formula & space group & system & method & remark & result \\
\hline
RuAl2 & I4/mmm & r2SCAN structure & r2SCAN meta-GGA & its Fermi surface is small, so slight doping could change this greatly; it has a gap, or nearly one, in some functional, so may be no metal & ballistic conductance per unit area across the (001) plane 0.0214 ×10¹⁵ S/m²; ballistic conductance per unit area across the (100) plane 0.0175 ×10¹⁵ S/m²; ballistic conductance per unit area across the (110) plane 0.0172 ×10¹⁵ S/m²; ballistic conductance per unit area across the (101) plane 0.0180 ×10¹⁵ S/m²; ballistic conductance per unit area across the (111) plane 0.0176 ×10¹⁵ S/m² \\
Fe2P-type Pd2Ge & - & relaxed using the r2SCAN functional & LAK & - & ballistic conductance per unit area across the (0001) plane 0.519 ×10¹⁵ S/m²; ballistic conductance per unit area across the (10-10) plane 0.403 ×10¹⁵ S/m²; ballistic conductance per unit area across the (11-20) plane 0.406 ×10¹⁵ S/m²; ballistic conductance per unit area across the (10-11) plane 0.480 ×10¹⁵ S/m² \\
Y2AlGe3 & Pnma & r2SCAN structure, axes b < a < c & HSE06 hybrid DFT & - & ballistic conductance per unit area across the (111) plane 0.270 ×10¹⁵ S/m² \\
Ir-In compound IrIn3 & Pnma & crystal structure from r2SCAN, cell edges c, a, b in order of increasing length & HSE06 hybrid DFT & - & ballistic conductance per unit area across the (001) plane 0.341 ×10¹⁵ S/m²; ballistic conductance per unit area across the (100) plane 0.343 ×10¹⁵ S/m²; ballistic conductance per unit area across the (010) plane 0.362 ×10¹⁵ S/m²; ballistic conductance per unit area across the (110) plane 0.331 ×10¹⁵ S/m²; ballistic conductance per unit area across the (101) plane 0.328 ×10¹⁵ S/m²; ballistic conductance per unit area across the (011) plane 0.331 ×10¹⁵ S/m² \\
Ti2PbC MAX phase & - & relaxed using the r2SCAN functional & r2SCAN with spin–orbit coupling & - & ballistic conductance per unit area across the (0001) plane 0.206 ×10¹⁵ S/m²; ballistic conductance per unit area across the (10-10) plane 0.671 ×10¹⁵ S/m²; ballistic conductance per unit area across the (11-20) plane 0.668 ×10¹⁵ S/m²; ballistic conductance per unit area across the (10-11) plane 0.662 ×10¹⁵ S/m² \\
SrNiSn3 & I4mm & r2SCAN structure & LAK & - & ballistic conductance per unit area across the (001) plane 0.303 ×10¹⁵ S/m²; ballistic conductance per unit area across the (100) plane 0.383 ×10¹⁵ S/m²; ballistic conductance per unit area across the (110) plane 0.383 ×10¹⁵ S/m²; ballistic conductance per unit area across the (101) plane 0.382 ×10¹⁵ S/m²; ballistic conductance per unit area across the (111) plane 0.385 ×10¹⁵ S/m² \\
zirconium vanadium phosphide ZrVP & Pnma & structure optimized with r2SCAN, axes chosen so that c > a > b & HSE06 hybrid DFT & - & ballistic conductance per unit area across the (111) plane 0.271 ×10¹⁵ S/m² \\
lanthanum ruthenium silicide LaRuSi & P4/nmm & relaxed using the r2SCAN functional & r2SCAN meta-GGA & - & ballistic conductance per unit area across the (001) plane 0.522 ×10¹⁵ S/m²; ballistic conductance per unit area across the (100) plane 0.426 ×10¹⁵ S/m²; ballistic conductance per unit area across the (110) plane 0.436 ×10¹⁵ S/m²; ballistic conductance per unit area across the (101) plane 0.490 ×10¹⁵ S/m²; ballistic conductance per unit area across the (111) plane 0.468 ×10¹⁵ S/m² \\
YNi2B2C & I4/mmm & relaxed using the r2SCAN functional & r2SCAN with spin–orbit coupling & - & ballistic conductance per unit area across the (001) plane 0.646 ×10¹⁵ S/m²; ballistic conductance per unit area across the (100) plane 0.751 ×10¹⁵ S/m²; ballistic conductance per unit area across the (110) plane 0.800 ×10¹⁵ S/m²; ballistic conductance per unit area across the (101) plane 0.752 ×10¹⁵ S/m²; ballistic conductance per unit area across the (111) plane 0.790 ×10¹⁵ S/m² \\
Cr3Si-type Mo3Si & - & relaxed using the r2SCAN functional & r2SCAN with spin–orbit coupling & - & ballistic conductance per unit area across the (001) plane 0.799 ×10¹⁵ S/m²; ballistic conductance per unit area across the (110) plane 0.757 ×10¹⁵ S/m²; ballistic conductance per unit area across the (111) plane 0.756 ×10¹⁵ S/m² \\
CsCl-type PdBe & - & - & DFT (PBEsol) & not checked against measurements; the lattice has imaginary phonons at 295 K in one or more functionals & ballistic conductance per unit area across the (001) plane 0.928 ×10¹⁵ S/m²; ballistic conductance per unit area across the (110) plane 0.915 ×10¹⁵ S/m²; ballistic conductance per unit area across the (111) plane 0.946 ×10¹⁵ S/m²; ballistic conductance per area, mean over all planes 0.930 ×10¹⁵ S/m² \\
gamma-TiH & P42/mmc & relaxed using the r2SCAN functional & DFT (PBEsol) & the lattice has imaginary phonons at 295 K in one or more functionals & ballistic conductance per unit area across the (001) plane 0.747 ×10¹⁵ S/m²; ballistic conductance per unit area across the (100) plane 0.393 ×10¹⁵ S/m²; ballistic conductance per unit area across the (110) plane 0.390 ×10¹⁵ S/m²; ballistic conductance per unit area across the (101) plane 0.552 ×10¹⁵ S/m²; ballistic conductance per unit area across the (111) plane 0.498 ×10¹⁵ S/m² \\
hafnium molybdenum silicide HfMoSi & Pnma & structure optimized with r2SCAN, axes chosen so that c > a > b & r2SCAN with spin–orbit coupling & - & ballistic conductance per unit area across the (111) plane 0.312 ×10¹⁵ S/m² \\
Ba3Al2Ge2 & Immm & r2SCAN structure, axes a < b < c & r2SCAN meta-GGA & - & ballistic conductance per unit area across the (001) plane 0.0461 ×10¹⁵ S/m²; ballistic conductance per unit area across the (100) plane 0.241 ×10¹⁵ S/m²; ballistic conductance per unit area across the (010) plane 0.158 ×10¹⁵ S/m²; ballistic conductance per unit area across the (110) plane 0.224 ×10¹⁵ S/m²; ballistic conductance per unit area across the (101) plane 0.235 ×10¹⁵ S/m²; ballistic conductance per unit area across the (011) plane 0.153 ×10¹⁵ S/m² \\
BaAl2Ge2 & Pnma & r2SCAN structure, axes b < a < c & r2SCAN meta-GGA & its Fermi surface is small, so slight doping could change this greatly & ballistic conductance per unit area across the (111) plane 0.0354 ×10¹⁵ S/m² \\
CuPtAsS2 & Cmc21 & r2SCAN cell and atomic positions, with b > c > a & r2SCAN with spin–orbit coupling & its Fermi surface is small, so slight doping could change this greatly; it has a gap, or nearly one, in some functional, so may be no metal & ballistic conductance per unit area across the (111) plane 0.0170 ×10¹⁵ S/m² \\
tantalum boride TaB & Cmcm & crystal structure from r2SCAN, cell edges c, a, b in order of increasing length & LAK & - & ballistic conductance per unit area across the (111) plane 0.490 ×10¹⁵ S/m² \\
palladium arsenide Pd2As & Cmc21 & r2SCAN cell and atomic positions, with b > c > a & DFT (PBEsol) & - & ballistic conductance per unit area across the (001) plane 0.293 ×10¹⁵ S/m²; ballistic conductance per unit area across the (100) plane 0.304 ×10¹⁵ S/m²; ballistic conductance per unit area across the (010) plane 0.291 ×10¹⁵ S/m²; ballistic conductance per unit area across the (110) plane 0.303 ×10¹⁵ S/m²; ballistic conductance per unit area across the (101) plane 0.302 ×10¹⁵ S/m²; ballistic conductance per unit area across the (011) plane 0.299 ×10¹⁵ S/m² \\
LuNiBC & P4/nmm & relaxed using the r2SCAN functional & DFT (PBEsol) & - & ballistic conductance per unit area across the (001) plane 0.376 ×10¹⁵ S/m²; ballistic conductance per unit area across the (100) plane 0.311 ×10¹⁵ S/m²; ballistic conductance per unit area across the (110) plane 0.333 ×10¹⁵ S/m²; ballistic conductance per unit area across the (101) plane 0.330 ×10¹⁵ S/m²; ballistic conductance per unit area across the (111) plane 0.338 ×10¹⁵ S/m² \\
ScGe & Cmcm & r2SCAN structure, axes c < a < b & r2SCAN with spin–orbit coupling & - & ballistic conductance per unit area across the (001) plane 0.777 ×10¹⁵ S/m²; ballistic conductance per unit area across the (100) plane 0.231 ×10¹⁵ S/m²; ballistic conductance per unit area across the (010) plane 0.316 ×10¹⁵ S/m²; ballistic conductance per unit area across the (110) plane 0.253 ×10¹⁵ S/m²; ballistic conductance per unit area across the (101) plane 0.579 ×10¹⁵ S/m²; ballistic conductance per unit area across the (011) plane 0.731 ×10¹⁵ S/m² \\
Ni-Nb-Sn compound Ni2NbSn & Fm-3m & relaxed using the r2SCAN functional & r2SCAN meta-GGA & the lattice has imaginary phonons at 295 K in one or more functionals & ballistic conductance per unit area across the (001) plane 0.616 ×10¹⁵ S/m²; ballistic conductance per unit area across the (110) plane 0.625 ×10¹⁵ S/m²; ballistic conductance per unit area across the (111) plane 0.654 ×10¹⁵ S/m² \\
NaMo6Se8 & R-3 & r2SCAN structure & r2SCAN with spin–orbit coupling & - & ballistic conductance per unit area across the (0001) plane 0.128 ×10¹⁵ S/m²; ballistic conductance per unit area across the (10-10) plane 0.169 ×10¹⁵ S/m²; ballistic conductance per unit area across the (11-20) plane 0.163 ×10¹⁵ S/m²; ballistic conductance per unit area across the (10-11) plane 0.146 ×10¹⁵ S/m² \\
Lu-Au compound LuAu3 & Pmmn & r2SCAN cell and atomic positions, with b > c > a & r2SCAN meta-GGA & - & ballistic conductance per unit area across the (111) plane 0.525 ×10¹⁵ S/m² \\
hafnium vanadium phosphide HfVP & Pnma & structure optimized with r2SCAN, axes chosen so that c > a > b & DFT (PBEsol) & - & ballistic conductance per unit area across the (001) plane 0.394 ×10¹⁵ S/m²; ballistic conductance per unit area across the (100) plane 0.416 ×10¹⁵ S/m²; ballistic conductance per unit area across the (010) plane 0.348 ×10¹⁵ S/m²; ballistic conductance per unit area across the (110) plane 0.361 ×10¹⁵ S/m²; ballistic conductance per unit area across the (101) plane 0.405 ×10¹⁵ S/m²; ballistic conductance per unit area across the (011) plane 0.350 ×10¹⁵ S/m² \\
Hf5NiSn3 & P63/mcm & r2SCAN structure & HSE06 hybrid DFT & - & ballistic conductance per unit area across the (0001) plane 0.555 ×10¹⁵ S/m²; ballistic conductance per unit area across the (10-10) plane 0.323 ×10¹⁵ S/m²; ballistic conductance per unit area across the (11-20) plane 0.324 ×10¹⁵ S/m²; ballistic conductance per unit area across the (10-11) plane 0.475 ×10¹⁵ S/m² \\
lanthanum copper silicide LaCu2Si2 & I4/mmm & relaxed using the r2SCAN functional & r2SCAN meta-GGA & - & ballistic conductance per unit area across the (001) plane 0.505 ×10¹⁵ S/m²; ballistic conductance per unit area across the (100) plane 0.480 ×10¹⁵ S/m²; ballistic conductance per unit area across the (110) plane 0.453 ×10¹⁵ S/m²; ballistic conductance per unit area across the (101) plane 0.488 ×10¹⁵ S/m²; ballistic conductance per unit area across the (111) plane 0.464 ×10¹⁵ S/m² \\
yttrium iridium silicide YIrSi & Pnma & structure optimized with r2SCAN, axes chosen so that c > a > b & LAK & - & ballistic conductance per unit area across the (111) plane 0.278 ×10¹⁵ S/m² \\
Nb-Ir compound NbIr & Pmma & crystal structure from r²SCAN, cell edges b, c, a in order of increasing length & r2SCAN with spin–orbit coupling & - & ballistic conductance per unit area across the (111) plane 0.971 ×10¹⁵ S/m² \\
Pt2Mo-type VNi2 & Immm & - & HSE06 hybrid DFT & not checked against measurements; this method has a lower state, which isn't used & ballistic conductance per unit area across the (001) plane 0.686 ×10¹⁵ S/m²; ballistic conductance per unit area across the (100) plane 1.48 ×10¹⁵ S/m²; ballistic conductance per unit area across the (010) plane 1.14 ×10¹⁵ S/m²; ballistic conductance per unit area across the (110) plane 1.38 ×10¹⁵ S/m²; ballistic conductance per unit area across the (101) plane 1.43 ×10¹⁵ S/m²; ballistic conductance per unit area across the (011) plane 1.07 ×10¹⁵ S/m² \\
Sr-In-Pb compound Sr3In4Pb & Cmcm & crystal structure from r²SCAN, cell edges a, b, c in order of increasing length & HSE06 hybrid DFT & - & ballistic conductance per unit area across the (001) plane 0.0619 ×10¹⁵ S/m²; ballistic conductance per unit area across the (100) plane 0.125 ×10¹⁵ S/m²; ballistic conductance per unit area across the (010) plane 0.0869 ×10¹⁵ S/m²; ballistic conductance per unit area across the (110) plane 0.120 ×10¹⁵ S/m²; ballistic conductance per unit area across the (101) plane 0.121 ×10¹⁵ S/m²; ballistic conductance per unit area across the (011) plane 0.0812 ×10¹⁵ S/m² \\
α-V3S & - & relaxed using the r2SCAN functional & DFT (PBEsol) & - & ballistic conductance per unit area across the (001) plane 0.404 ×10¹⁵ S/m²; ballistic conductance per unit area across the (100) plane 0.314 ×10¹⁵ S/m²; ballistic conductance per unit area across the (110) plane 0.322 ×10¹⁵ S/m²; ballistic conductance per unit area across the (101) plane 0.396 ×10¹⁵ S/m²; ballistic conductance per unit area across the (111) plane 0.388 ×10¹⁵ S/m² \\
Ba-Ag compound BaAg5 & P6/mmm & - & TASK & not checked against measurements & ballistic conductance per unit area across the (0001) plane 0.712 ×10¹⁵ S/m²; ballistic conductance per unit area across the (10-10) plane 0.363 ×10¹⁵ S/m²; ballistic conductance per unit area across the (11-20) plane 0.382 ×10¹⁵ S/m²; ballistic conductance per unit area across the (10-11) plane 0.594 ×10¹⁵ S/m²; ballistic conductance per area, mean over all planes 0.504 ×10¹⁵ S/m² \\